First-principles data

optB88-vdW run on MgZnO2 (P-4m2), neutral Zn vacancy, 32-atom cell finished: total spin magnetic moment of the cell = 2 Bohr magnetons, max. atomic spin moment m_s = 0.324 Bohr magnetons
GFN1-xTB (tight binding) run on WMo3S3Se5 (P3m1) (remark: doubtful: it relaxed to a cell whose proportions differ from the given one's by over 8%) finished: theoretical largest E_g near the Fermi energy = 0.318 eV, theoretical E_gap (HOMO-LUMO) = 0.318 eV
AM05 run on ordered CdSe0.5S0.5(1 0 0) slab (Pmn2_1, no. 31), 8.6 Å thin film finished: IP = 5.78 eV
r2SCAN run on MgSc2Ga2(1 0 0) slab (P4/mbm, no. 127), 7.2 Å thin film finished: E_vac − E_F = 3.71 eV
PBE run on NbB2, (11-20) film, about 9 Å thick, with Hf for the outermost Nb finished: N(E) within ~0.2 eV of E_F = 0.138 states/eV per atom
rev-vdW-DF2 run on WGeSi(1 1 0) slab (I4mm, no. 107), 4.6 Å thin film finished: E_vac − E_F = 4.71 eV
LDA run on W2NbReS8, two-dimensional (2D) nanosheet finished: alloy formation energy referenced to the corresponding WReS4 and WNbS4 sheets = -133.5 meV/atom
BLYP run on AgCu3As4S4 (Pm, no. 6), neutral vacancy on the S sublattice (site 2 of 4), supercell of 24 atoms finished: N(E) within ~0.4 eV of E_F = 0.063 states/eV per atom